First-principles data

## gas-phase protolysis Ni(CH2CHCH2)Cp + HI → NiCpI + CH3CHCH2
PBE0-D3(BJ)//ωB97X-D3(BJ) results
remark: the same calculation in ωB97M-V missed its lab check on activation energies
activation enthalpy at 298 K relative to the separated reactants on the singlet surface: 32.0 kJ/mol

## gas-phase reaction CH3NC(CH3)NCO → CH3NCCH2 + NHCO
RPBE//ωB97M-V results
remark: the same calculation in ωB97M-V missed its lab check on main-group barriers
ΔH‡ at 298 K for one step: 155.7 kJ/mol

## gas-phase protolysis Ru(EtCp)(dmpd) + HCl → Ru(dmpd)Cl + EtCpH, EtCpH: 1-ethylcyclopentadiene, dmpd: 2,4-dimethylpentadienyl
ωB97M-V//ωB97X-D3(BJ) results
remark: this method missed its lab check on activation energies; the saddle lies below the separated products
activation enthalpy at 298 K relative to the separated reactants on the singlet surface: 114.9 kJ/mol

## the gas-phase silylation Ga(CH3)3 + Si2H6 → Ga(SiH3)(CH3)2 + SiH3CH3
PW6B95-D3(BJ)//ωB97X-D3(BJ) results
remark: not checked against measurements
activation enthalpy at 298 K relative to the separated reactants on the singlet surface: 125.8 kJ/mol

## gas-phase abstraction Ru(EtCp)(dmpd) + H → Ru(CH3C(CH2)CHC(CH2)CH2)(EtCp) + H2, dmpd: 2,4-dimethylpentadienyl
PW6B95-D3(BJ)//ωB97X-D3(BJ) results
remark: the same calculation in ωB97M-V missed its lab check on activation energies
activation enthalpy at 298 K relative to the separated reactants on the doublet surface: 15.8 kJ/mol

## gas-phase reaction Zn(NEtMe)2 → ZnH(NEtMe) + MeN=CHMe
ωB97M-V//PBE0-D3(BJ) results
remark: not checked against measurements
enthalpy of activation, ΔH‡, at T = 298 K for one step: 169.3 kJ/mol
single-step barrier height in Gibbs free energy at 298 K and 1 bar: 171 kJ/mol
single-step barrier height in Gibbs free energy at 500 K and 1 bar: 171 kJ/mol
single-step barrier height in Gibbs free energy at 700 K and 1 bar: 171 kJ/mol

## the gas-phase reaction Ag(NEtMe) → AgH + MeN=CHMe
ωB97M(2)//PBE0-D3(BJ) results
remark: not checked against measurements
enthalpy of activation, ΔH‡, at T = 298 K for one step: 144.8 kJ/mol

## the gas-phase reaction Bi(OMe)3 → BiH(OMe)2 + HCHO
CCSD(T)//PBE0-D3(BJ) results
remark: not checked against measurements
enthalpy of activation, ΔH‡, at T = 298 K for one step: 176.1 kJ/mol

## the gas-phase reaction Al(iPr-amd)(CH3)2 → Al(CH3CH(CH2)NC(CH3)NCH(CH3)CH3)(CH3) + CH4, iPr-amd: N,N'-diisopropylacetamidinate
optB88-vdW//PBE0-D3(BJ) results
remark: the same calculation in ωB97M-V missed its lab check on main-group barriers
ΔH‡ at 298 K for one step: 262.9 kJ/mol

## gas-phase reaction MoCl4(NCMe)2 + H2 → MoHCl3(NCMe)2 + HCl, NCMe: acetonitrile
PBE0-D3(BJ) results
remark: not checked against measurements; oxidative addition wasn't searched
ΔH‡ (298 K), one step, relative to separated reactants: 125.9 kJ/mol
ΔS$_{act}$ at 298 K, 1 bar (one step, reactants at infinite separation): -115 J/(mol K)

## the gas-phase abstraction Si(CH3)4 + OH → Si(CH2)(CH3)3 + H2O
r²SCAN-D4//ωB97X-D3(BJ) results
remark: the same calculation in ωB97M-V missed its lab check on activation energies
activation enthalpy at 298 K relative to the separated reactants on the doublet surface: -25.8 kJ/mol

## gas-phase reaction SnH3(NEtMe) → SnH3(NHMe) + C2H4
PBE0-D3(BJ) results
remark: not checked against measurements
enthalpy of activation, ΔH‡, at T = 298 K for one step: 250.0 kJ/mol
entropy change from reactants to transition state at 298 K and 1 bar, one step: 0 J/(mol K)

## gas-phase reaction SiCl3(StBu) → SiCl3(SH) + Me2C=CH2
ωB97M-V//PBE0-D3(BJ) results
remark: not checked against measurements
enthalpy of activation, ΔH‡, at T = 298 K for one step: 178.4 kJ/mol
single-step barrier height in Gibbs free energy at 298 K and 1 bar: 172 kJ/mol
single-step barrier height in Gibbs free energy at 500 K and 1 bar: 169 kJ/mol
single-step barrier height in Gibbs free energy at 700 K and 1 bar: 167 kJ/mol

## homogeneous gas-phase silylation step SiH$_2$I$_2$ + Si$_2$H$_6$ → SiH$_3$SiHI$_2$ + SiH$_4$
CCSD(T)//ωB97X-D3(BJ) results
remark: not checked against measurements; its basis overbinds saddles with such heavy atoms, so the barrier is probably too low
activation enthalpy at 298 K relative to the separated reactants on the singlet surface: 248.2 kJ/mol

## gas-phase reaction TiBr4 + H2O → TiBr3(OH) + HBr
r²SCAN-D4//PBE0-D3(BJ) results
remark: not checked against measurements; the barrier from the reactants' complex may be much higher
ΔH‡ (298 K), one step, relative to separated reactants: 33.8 kJ/mol

## gas-phase reaction GaCl2(NEt2) → GaCl2(NHEt) + C2H4
ωB97M-V//PBE0-D3(BJ) results
remark: not checked against measurements
enthalpy of activation, ΔH‡, at T = 298 K for one step: 306.4 kJ/mol
single-step barrier height in Gibbs free energy at 298 K and 1 bar: 305 kJ/mol
single-step barrier height in Gibbs free energy at 500 K and 1 bar: 304 kJ/mol
single-step barrier height in Gibbs free energy at 700 K and 1 bar: 302 kJ/mol